formula & space group & case & functional & electron affinity χ [eV] \\
\hline
Mg4SeTe3 & Cm & (010) surface, 11.3 Å film & HSEsol & 3.3 \\